Simulation summary

| Compound | Space group | Theory | Result |
|---|---|---|---|
| orthorhombic LaMnO3 | - | r²SCAN+U | 5d-projected electron count per La site in the occupied bands 1.1; La 5d-band center vs. EF (occupied states) -4.64 eV; 4f-projected electron count per La site in the occupied bands 0.2; La 4f-band center vs. EF (occupied states) -3.72 eV; 3d-projected electron count per Mn site in the occupied bands 4.9; Mn 3d-band center vs. EF (occupied states) -4.51 eV |
| Sn6TaOF15 | Cc | DFT-r2SCAN | 2p-projected electron count per O site in the occupied bands 4.8; DOS-weighted average of E − E_VBM over occupied O 2p states -2.97 eV; 2p-projected electron count per F site in the occupied bands 5.6; DOS-weighted average of E − E_VBM over occupied F 2p states -4.18 eV |
| C16H26B2N2O8 | P1 | r²SCAN+rVV10 | 2p-projected electron count per O site in the occupied bands 4.8; DOS-weighted average of E − E_VBM over occupied O 2p states -2.98 eV; 2p-projected electron count per N site in the occupied bands 3.6; DOS-weighted average of E − E_VBM over occupied N 2p states -6.85 eV |
| RhZn2 | Pnma | DFT-r2SCAN | 4d-projected electron count per Rh site in the occupied bands 8.8; Rh 4d-band center vs. EF (occupied states) -2.13 eV; 3d-projected electron count per Zn site in the occupied bands 10; Zn 3d-band center vs. EF (occupied states) -7.19 eV |